non-crystalline In–Ga–Zn oxide with [In]:[Ga]:[Zn] = 1:3:6, 20 O atoms (those within 4 Å of the defect) at an O vacancy with one H 4.0 Å away (charge -1; as H on metal; the missing O was bonded to 2 Ga and 2 Zn; the metals nearest to the vacant site are Ga at 1.3 Å, Zn at 1.8 Å, Zn at 2.0 Å, Zn at 3.1 Å and Ga at 3.6 Å)
functional: DFT (r2SCAN)
remark: not checked against measurements; a learned potential made the glass; metals trap two of the electrons, and in HSE06 such forms are almost never as stable as charge +1; includes a lasting rearrangement of the glass; without the cell's charged background, about 0.2 eV higher per unit of positive charge
mean initial-state ΔE$_{B}$(O 1s) relative to the same atoms with no defect: -0.07 eV